DFT results

Q: What does rev-vdW-DF2 give for monoclinic ThTe₂I₂ (C2/m, no. 12)?
A: The density is 6.23 g/cm³ and the energy above competing phases is 1 meV/atom.

Task: estimate the r²SCAN result for Ag2CdGeSe4 (Pna21).
Answer: density 5.62 g/cm³, energy above competing phases -4 meV/atom and cohesive energy 2.98 eV/atom